Simulation summary

hexagonal La2O3(0001) hydroxylated to 10.0 OH groups per nm², band of the bend of OH bonded to three La (the highest in wavenumber of 3 such; one mode per cell) at the reacting site after the step O-HfCl3* + H2O → O-HfCl2(OH)* + HCl (earlier: HfCl4 binds at O-H and loses Cl as HCl), 1.2 nm² cell
functional: PBEsol
remark: not checked against measurements; one of several forms of this termination; the product may have lower forms
infrared intensity (per cell, field normal to the surface): 0.3 km/mol

β-Si3N4(0001) with 6.0 NH2 and 6.0 NH per nm², band of the wag of NH2 bonded to Ru and Si (one mode per cell) at the reacting site after the step Ru(dmbd)(CO)3 → Ru(dmbd)(CO)2* + CO (dmbd = 2,3-dimethylbutadiene), 1.5 nm² cell
functional: PBEsol
remark: not checked against measurements; the product may have lower forms
infrared intensity (per cell, field normal to the surface): 52 km/mol

clean Si(001)-2×1, band of the antisymmetric deformation of SnH3 bonded to Ge (2 modes per cell) at the reacting site after the step SnH4(g) → SnH3* + H* (at neighbouring atoms of two dimers in one row (bare Ge and bare Ge)), 2.4 nm² cell
functional: r²SCAN+rVV10
remark: not checked against measurements; the product may have lower forms
infrared intensity (per cell, field normal to the surface): 2.8 km/mol

α-cristobalite SiO2(101) with 4.9 single silanols per nm², band of the scissor of NH2 bonded to Hf (one mode per cell) at the reacting site after the step O-HfI3* + NH3 → O-HfI2(NH2)* + HI (earlier: HfI4 binds at O-H and loses I as HI), 1.6 nm² cell
functional: r²SCAN+rVV10
remark: not checked against measurements; the product may have lower forms
infrared intensity (per cell, field normal to the surface): 6.4 km/mol